DFT results

| Compound | Space group | System | Functional | Remark | Result |
|---|---|---|---|---|---|
| TaS2 | R-3m | - | rMS-RPBEl | - | density of states within about 0.4 eV of the Fermi level 0.456 states/eV per atom |
| InGa2 | Fd-3m | Hg_In, 1/8 substitution | AM05 | doubtful | density of states within about 0.4 eV of the Fermi level 0.444 states/eV per atom |
| Sc2NiAl | Pmm2 | - | r²SCAN+rVV10 | - | density of states within about 0.4 eV of the Fermi level 0.558 states/eV per atom |
| Ba9In4N | P-1 | Ba_In^×, periodic cell with 28 atoms | DFT-r2SCAN | - | density of states within about 0.4 eV of the Fermi level 0.895 states/eV per atom |
| TaNb9C5 | P3m1 | B substituting for C (site 2 of 5), 20% B | optB88-vdW | - | density of states within about 0.4 eV of the Fermi level 0.548 states/eV per atom |
| Mo2ReS5Te | Cm | Bi substituting for Te, 1 in 4 | rev-vdW-DF2 | - | density of states within about 0.4 eV of the Fermi level 0.281 states/eV per atom |
| TaW6Al | P4/mmm | Zn_Al, 1/4 substitution | r²SCAN+D3(BJ)-ATM | - | density of states within about 0.4 eV of the Fermi level 0.648 states/eV per atom |
| Ti4GaGeN2 | P-6m2 | Pb_Ga, 1/4 substitution | rev-vdW-DF2 | - | density of states within about 0.4 eV of the Fermi level 0.540 states/eV per atom |
| Pd5Ag3 | Cmmm | - | rVV10 | - | density of states within about 0.4 eV of the Fermi level 0.886 states/eV per atom |
| Ti2VO6 | C222 | Pd_V, 1/4 substitution | DFT-PBEsol | - | density of states within about 0.4 eV of the Fermi level 0.265 states/eV per atom; spin polarisation near the Fermi level 25.64 %; net spin moment of the cell 0.990 μB; largest spin moment on one atom 0.408 μB |
| Ni3Si | Pm-3m | In substituting for Ni, 1 in 24 | DFT-r2SCAN | - | density of states within about 0.4 eV of the Fermi level 0.498 states/eV per atom |
| MgPt2Ga | I4/mmm | v_Ga^×, periodic cell with 32 atoms | r²SCAN+SOC | - | density of states within about 0.4 eV of the Fermi level 0.221 states/eV per atom |
| La2AsSe | P4/mmm | Se_i^×, periodic cell with 32 atoms | DFT-PBEsol | - | density of states within about 0.4 eV of the Fermi level 0.355 states/eV per atom |
| Ca4Sn2N | I41/amd | - | DFT-HSE06 | - | density of states within about 0.4 eV of the Fermi level 0.398 states/eV per atom |
| RuB | Immm | - | BLYP | - | density of states within about 0.4 eV of the Fermi level 0.338 states/eV per atom |
| Ga2Al | P4/mmm | In_Ga, 1/36 substitution | DFT (LDA) | - | density of states within about 0.4 eV of the Fermi level 0.382 states/eV per atom |
| Pt3Pd2Ga | C2/m | - | DFT-HSE06 | - | density of states within about 0.4 eV of the Fermi level 0.691 states/eV per atom |
| TiW2NbSe8 | P-6m2 | - | rVV10 | - | density of states within about 0.4 eV of the Fermi level 0.397 states/eV per atom |
| La6AgGa | C2/m | Zn_Ag, 1/4 substitution | rev-vdW-DF2 | - | density of states within about 0.4 eV of the Fermi level 1.103 states/eV per atom |
| Ca2Pd3Ag | P63/mmc | - | SOGGA11 | - | density of states within about 0.4 eV of the Fermi level 0.413 states/eV per atom |
| BaCu4As2 | R-3m | v_Ba^×, periodic cell with 28 atoms | DFT (LDA) | - | density of states within about 0.4 eV of the Fermi level 0.262 states/eV per atom |
| Zr4GaC3 | P63/mmc | neutral C vacancy (site 1 of 2), 48-atom cell | HISS | - | density of states within about 0.4 eV of the Fermi level 0.206 states/eV per atom |
| Ti4C3N | Pm-3m | - | LAK | - | density of states within about 0.4 eV of the Fermi level 0.223 states/eV per atom |
| CuAuSn | I4/mmm | Ga_Au, 1/10 substitution | AM05 | - | density of states within about 0.4 eV of the Fermi level 0.315 states/eV per atom |
| La2Pd3Zn4Al | P-4m2 | v_Pd^× (5-fold site), periodic cell with 30 atoms | HSEsol | - | density of states within about 0.4 eV of the Fermi level 0.450 states/eV per atom |
| Pt2B | Fddd | neutral Pt interstitial, 24-atom cell | DFT-r2SCAN | - | density of states within about 0.4 eV of the Fermi level 0.350 states/eV per atom |
| SnGe5 | P-4m2 | P substituting for Ge (site 3 of 6), 1 in 20 | DFT-r2SCAN | - | density of states within about 0.4 eV of the Fermi level 0.151 states/eV per atom |
| Hf5Te4 | I4/m | - | r²SCAN+SOC | - | density of states within about 0.4 eV of the Fermi level 0.553 states/eV per atom |
| Sc4SnSe3 | Cmmm | - | DFT-HSE06 | - | density of states within about 0.4 eV of the Fermi level 0.356 states/eV per atom |
| TiPtAg | P2/m | - | r²SCAN-L | - | density of states within about 0.4 eV of the Fermi level 0.884 states/eV per atom; spin polarisation near the Fermi level 26.70 %; largest spin moment on one atom 0.753 μB |
| Co6HfZr2Si6 | I4/mmm | Bi_Si (site 1 of 3), 16.7% Bi doping | vdW-DF-cx | - | density of states within about 0.4 eV of the Fermi level 0.703 states/eV per atom |
| CaMg6La | P-6m2 | Ag_Mg (site 1 of 2), 1/36 substitution | DFT-r2SCAN | doubtful: the cells may differ in a second way, such as a distortion that only some of them made, so their differences needn't come from the stated change | density of states within about 0.4 eV of the Fermi level 0.629 states/eV per atom |